* aluminum nitride (AlN), substitutional Li impurity at the Al site (Li<sub>Al</sub>), charge 0, spin 1, about Cs symmetry, nucleus: N with 3 Al at 1.83 to 1.86 Å and 1 Li at 1.90 Å, 3.32 Å from the atom with the most spin, mean of 2 alike: HSE06 net p spin on the atom (in its PAW sphere) 0.061 electrons
* 8-formula-unit perovskite SrHfO<sub>3</sub> cell containing 1 Zn and 2 Ta in place of Hf atoms, lowest-energy configuration found, zero stress, space group P-1, pseudocubic axes with a ≤ b ≤ c: LDA (remark: the same calculation in PBEsol on the r2SCAN+rVV10 structure missed its lab check) optical permittivity along a 4.58, optical permittivity along b 4.56, optical permittivity along c 4.58
* amorphous GaZnO_x (Ga/Zn = 5/1), O atom (bonded to 2 Ga and 1 Zn; 3.14 Å from the defect) at interstitial H (charge -1; as a hydroxyl; nearest metals Ga at 2.4 Å, Ga at 2.5 Å, Zn at 2.8 Å, Ga at 2.9 Å and Ga at 3.0 Å): HSE06 on r2SCAN geometries (remark: such values missed their lab check; a learned potential made the glass; metals trap two of the electrons; includes a lasting rearrangement of the glass) quadrupole coupling C_Q of ¹⁷O 5.62 MHz
* GaP (space group F-43m) doped with 3.9×10²⁰ cm⁻³ Sn occupying 1.56% of the Ga sublattice, non-SOC calculation, ordered array of neutral impurities, host at its undoped r2SCAN lattice constants: r2SCAN (remark: not checked against measurements) energy of the conduction valley at L relative to the band edge (undoped host) 0.184 eV, change on doping in the energy of the conduction valley at L relative to the band edge 0.003 eV, energy of the conduction valley at Γ relative to the band edge (undoped host) 0.486 eV, change on doping in the energy of the conduction valley at Γ relative to the band edge -0.032 eV
* Zn(C<sub>2</sub>H<sub>5</sub>)F_ads on platinum (111): RPBE//rev-vdW-DF2 (remark: the same calculation in rev-vdW-DF2 missed its lab check) adsorption energy (negative if bound) -0.19 eV, formation energy (against Zn(s), CH4(g), HF(g) and H2(g)) 1.47 eV
* monoclinic (P21/c) HfO<sub>2</sub> with Se on 6.25% of the anion sites, variable-cell relaxation to zero stress, Hf<sub>32</sub>O<sub>60</sub>Se<sub>4</sub> supercell: r2SCAN+rVV10 mean static permittivity (at fixed strain) 20.2, lowest principal static permittivity (at fixed strain) 16.9, middle principal static permittivity (at fixed strain) 20.9, highest principal static permittivity (at fixed strain) 22.7
* amorphous indium gallium zinc oxide with an atomic ratio of In:Ga:Zn = 1:3:6, O atom (bonded to 1 In, 1 Ga and 1 Zn; 2.94 Å from the defect) at interstitial H (charge -1; as a hydroxyl; nearest metals Zn at 2.3 Å, Zn at 2.5 Å, Ga at 2.6 Å, Ga at 2.6 Å and Zn at 2.7 Å): r2SCAN (remark: such values missed their lab check; a learned potential made the glass; it may ionize in a larger cell; metals trap two of the electrons, and in HSE06 such forms are almost never as stable as charge +1) quadrupole coupling C_Q of ¹⁷O 5.52 MHz, field-gradient asymmetry η 0.77
* hydroxylated α-Al2O3(0001), with 15.3 bridging OH per nm², C atom (in a molecule with no bond to the surface; bonded to H, C and N; one of 2 alike) of intact adsorbed 1,3-dimethylimidazol-2-ylidene, coverage 0.73 per nm²: r2SCAN ΔSCF on r2SCAN+rVV10 geometries (remark: not checked against measurements) core-level C 1s binding-energy shift (relative to C bonded to H, C and N in gaseous IMe) -0.24 eV, initial-state part of the C 1s shift (relative to C bonded to H, C and N in gaseous IMe) 0.47 eV, final-state (screening) part of the C 1s shift (relative to C bonded to H, C and N in gaseous IMe) -0.71 eV
* gaseous LaH(OEt)2, name: diethoxohydridolanthanum: ωB97M-V//ωB97X-D3(BJ) H 1s share of the orbital emptied by vertical ionization 65 %, La 5d share of the orbital emptied by vertical ionization 12 %, La 6s share of the orbital emptied by vertical ionization 10 %, O 2p share of the orbital emptied by vertical ionization 7 %, root-mean-square radius of the orbital emptied by vertical ionization 1.6 Å
* amorphous form of Ga<sub>2</sub>O<sub>3</sub>, O atom (neighbours Ga at 1.87 Å (which has 4 O), Ga at 1.97 Å (5 O), Ga at 1.99 Å (5 O)), quenched sample no. 1, free of defects, convolved with a 1 eV broadening function, energies calibrated on the observed peak of ZnO: r2SCAN with a full core hole (remark: such values missed their lab check; a learned potential made the glass) onset of the O K-edge absorption (where the cross-section reaches 0.25 Mb) 532.47 eV, centroid of the O K-edge absorption (over 528 to 548 eV) 538.80 eV, peak energy of the O K-edge absorption (1st of 3 peaks) 534.9 eV, peak energy of the O K-edge absorption (2nd of 3 peaks) 539.3 eV, peak energy of the O K-edge absorption (3rd of 3 peaks) 541.5 eV
* (001)-oriented monoclinic ZrO<sub>2</sub> after surface hydroxylation (7.5 × 10¹⁴ OH/cm² in bridging sites), Hf atom (in Cl2HHfO; bonded to O and 2 Cl, and to 3 O of the surface) of the adsorbed product of the step O-HfCl3* + H2O → O-HfCl2(OH)* + HCl (earlier: HfCl4 binds at O-H and loses Cl as HCl), coverage = 0.93/nm2: HSE06 ΔSCF on r2SCAN+rVV10 geometries (remark: not checked against measurements; the product may have lower forms; less sure for a transition metal in a compound) core-level Hf 4f7/2 binding-energy shift (relative to Hf bonded to 4 Cl in gaseous HfCl4) -2.48 eV
* adsorbed CH<sub>3</sub>OH on chd-precovered (1.9 nm⁻²) Ru(0001), 1.59 nm² cell, chd: 1,3-cyclohexadiene: optB88-vdW//rev-vdW-DF2 (remark: the same calculation in rev-vdW-DF2 missed its lab check on clean surfaces; the clean surface's cell may differ in width) change in adsorption energy from the clean surface (positive if weaker) 0.04 eV
* polar Pca2_1 Hf<sub>0.5</sub>Zr<sub>0.5</sub>O<sub>2</sub>(001) slab between the Ti faces of two TiN(111) electrodes shorted together, 8 cation planes thick, ordered alloy, rock-salt TiN strained to fit the film, abrupt single-domain model, polarization counted from cubic fluorite, with W in place of the metal of the electrode's first plane at its top interface, at the top electrode: LDA on r2SCAN+rVV10 geometries (remark: the same calculation in r2SCAN+rVV10 missed its lab check; includes any change in the interface's bonding) change in the electron barrier on polarization switching (pointing away from the electrode minus toward it) -0.28 eV
* monoclinic HfO2 in P21/c, N on O's site next to interstitial Li, charge -1, spin 1/2, on the O site with 4 Hf at a mean 2.20 Å, about C1 symmetry, nucleus: O with 1 Li at 2.03 Å and 4 Hf at 2.14 to 2.30 Å, 3.93 Å from the atom with the most spin: r2SCAN on HSE06 geometries (remark: this charge is never the stable one) quadrupole coupling eQVzz/h of ¹⁷O 1.03 MHz, net spin on the atom (in its Voronoi cell) 0.031 electrons
* amorphous Al2O3 on amorphous SiO2, O atom (bonded to 3 Al at 1.76 to 1.81 Å; 3.2 Å from the defect's centre; 0.3 Å into the amorphous Al2O3 from the interface) at interstitial H (charge +1; 1.5 Å into the amorphous SiO2 from the interface) in a stack: r2SCAN ΔSCF on HSE06 geometries (remark: atoms' shifts narrowly missed their lab check; one small model of the interface; includes a wider rearrangement of the stack; not converged with the cell's size) core-level O 1s binding-energy shift (relative to the same atom without the defect) 0.11 eV
* the transition state of the gas-phase ligand exchange WO2Cl2 + AlH(CH3)2 → WH(O)2Cl + Al(CH3)2Cl, singlet path, step 2 of 2: ωB97X-D3(BJ) Al-Cl distance (bond that the reaction forms) 2.23 Å, Al-Cl Mayer bond order (bond that the reaction forms) 0.76
* the reaction SiI2CH3* → CH3* + SiI2* on Si/Ti-terminated C54-TiSi2(131) (axes a < b < c): RPBE//rev-vdW-DF2 (remark: only an estimate, as no saddle converged) activation barrier from the adsorbed reactant 1.38 eV
* OH-terminated α-cristobalite SiO<sub>2</sub>(101) with 4.9 single Si-OH groups per nm², band of the O-H stretch of weakly hydrogen-bonded OH bonded to Si (4 modes per cell) at the reacting site before the step O-MoOCl3* + NH3 → O-MoOCl2(NH2)* + HCl (earlier: MoOCl4 binds at O-H and loses Cl as HCl), supercell cross-section 1.6 nm²: r2SCAN+rVV10 mean length of the stretching bonds 0.964 Å, Cartesian force constant between the bond's two atoms (along the bond) 48.6 eV/Å², hydrogen-bond length from H to Cl or O 2.53 Å
* C at the Σ = 5 (310)[001] symmetric tilt grain boundary in bcc W, solute coverage of 1.26 nm⁻²: PBEsol (remark: the same calculation in r2SCAN missed its lab check) segregation energy from its most stable site in bulk W (negative if bound) (most stable site) -2.89 eV
* TS of the protolysis MoClF<sub>3</sub>(g) + HF(g) → MoF<sub>4</sub>(g) + HCl(g), on the triplet potential energy surface: ωB97X-D3(BJ) magnitude of the imaginary frequency 172 cm-1, total Hirshfeld charge on the first reactant's atoms -0.03 e, net spin population on the first reactant's atoms 1.97
* dissociation of adsorbed CNH<sub>2</sub> into adsorbed NH<sub>2</sub> and adsorbed carbon on the Si-terminated HfSi(210) surface (axis setting b < c < a): harmonic transition-state theory on rev-vdW-DF2 (remark: this method missed its lab check on barriers; the surface itself rearranges) log10 of the backward rate constant in s⁻¹ (300 °C, per site at unit coverages) 1.4
* fluorinated monoclinic HfO2(-111), with 18.3 F per nm², reaction Hf(THF)* + 4 F* → Hf vacancy + HfF4(THF)(g) at a top Hf atom (originally bonded to 6 F; already out on the surface, 6.3 Å from its lattice site), in a rebuilt form of the surface, 1.31 nm² cell: r2SCAN+rVV10 (remark: not checked against measurements; a state may be metastable; the surface has many rebuilt forms, and lower ones may exist; the surface is metastable, as it has a lower form) desorption energy of the etch product 3.24 eV
* GaN, layered hexagonal, buckling suppressed by constraint, Cr dopant on 16.7% of cation sites, 0 GPa, Ga<sub>40</sub>Cr<sub>8</sub>N<sub>48</sub> quasirandom supercell, single configuration: r2SCAN+rVV10 (remark: not checked against measurements) energy relative to the wurtzite phase 335.7 meV per formula unit
* the first transition state in the aqueous oxidation of the Si-H bond of Si(SiH3)(OH)2-H (a cluster model of silicon) by H2SO5, 3 further explicit waters, etchant at 1 mol/L, its parts already together, multistep oxidation; at this point: Si-O forms and H transfer: B3LYP-D4/C-PCM Si-H distance (bond to the leaving group) 1.477 Å, magnitude of the imaginary frequency 346 cm-1, Si-O distance (forming bond) 2.077 Å, angle between the forming bond and the bond to the leaving group 76 degrees
* GaP (space group F-43m) doped with 7.7×10²⁰ cm⁻³ Cd occupying 3.12% of the Ga sublattice, non-SOC calculation, ordered array of neutral impurities, host at its undoped r2SCAN lattice constants: r2SCAN (remark: the same calculation in HSE06 missed its lab check) optical effective mass of the holes 0.475 m_e, unscreened plasma energy 1.50 eV
* TS of the protolysis GeCl<sub>4</sub>(g) + CH<sub>3</sub>SH(g) → GeCl<sub>3</sub>SCH<sub>3</sub>(g) + HCl(g), singlet-state reaction: ωB97X-D3(BJ) Ge-Cl distance (breaking bond) 2.62 Å, Ge-Cl Mayer bond order (breaking bond) 0.50, H-S distance (breaking bond) 1.49 Å, H-S Mayer bond order (breaking bond) 0.63, Ge-S distance (forming bond) 2.30 Å, Ge-S Mayer bond order (forming bond) 0.79
* a shorted capacitor of polar (Pca21) Hf0.5Zr0.5O2 (001) between N-ended ZrN(111) electrodes, 8 cation planes thick, ordered alloy, rock-salt ZrN strained to fit the film, abrupt single-domain model, polarization counted from cubic fluorite, at the interface that the polarization points toward: r2SCAN+rVV10 (remark: not checked against measurements; the electrode is strained by up to 6.7%; an electrode reconstructed; the film reconstructed here) areal density of contacts from the film's Zr to the electrode's Zr 15.1 per nm², shortest length of contacts from the film's Zr to the electrode's Zr 3.05 Å, mean length of contacts from the film's Zr to the electrode's Zr 3.67 Å
* initial complex of Hf(CH<sub>3</sub>)I<sub>3</sub> with Al(CH<sub>3</sub>)<sub>3</sub> on the gas-phase ligand-exchange pathway to Hf(CH<sub>3</sub>)<sub>2</sub>I<sub>2</sub> + Al(CH<sub>3</sub>)<sub>2</sub>I, spin multiplicity 1: ωB97X-D3(BJ) entropy at 298 K and 1 bar relative to the separated reactants -217.9 J/(mol K), Hf-Al distance (additional bond between the two reactants) 2.63 Å, Hf-Al Mayer bond order (additional bond between the two reactants) 0.27, Hf-C distance (additional bond between the two reactants) 2.53 Å, Hf-C Mayer bond order (additional bond between the two reactants) 0.48, C-Al distance (additional bond between the two reactants) 2.03 Å
* wurtzite ZnO in P63mc, Al on Zn's site, charge +1, C3v symmetry, local vibrational mode: the 2nd highest of 5, mainly a stretch of O-Al: PBEsol at r2SCAN's lattice (remark: its lab check passed, but had no case like this) harmonic wavenumber 659 cm-1
* reaction Cu(hfac)(vtms)* → Cu(vtms)* + hfac* on Al-terminated θ-CuAl2(001) precovered with 13.7 H per nm², 1.83 nm² cell, hfac: hexafluoroacetylacetonate, vtms: vinyltrimethylsilane, SiC5H12: rev-vdW-DF2 (remark: this method missed its lab check on clean surfaces' barriers; the surface itself rearranges; the layer rearranges into a higher form than its reference, and a lower one may exist; may include a further rebuilding of the surface; it binds differently on the clean surface) energy of the transition state less that on the clean surface, both relative to the gas 0.59 eV
* bare MgO(100) slab, one impact of a neutral 35 eV Ar atom, along the surface normal, aimed 0.1 Å off the outermost atom (O), line of flight 0.09 Å from O at the top and 0.10 Å from Mg 2.1 Å down from the top, substrate at 0 K: r2SCAN molecular dynamics (remark: the total energy wasn't well conserved; one trajectory, not a mean) greatest recoil energy of any of the slab's Mg atoms 13.46 eV, greatest recoil energy of any of the slab's O atoms 9.76 eV
* RhAl in Pm-3m, in tension along [110], other stresses relaxed: RPBE true tensile stress (at 1% tensile strain) 2.50 GPa, true tensile stress (at 2.5% tensile strain) 6.07 GPa, true tensile stress (at 5% tensile strain) 11.4 GPa, true tensile stress (at 7.5% tensile strain) 16.0 GPa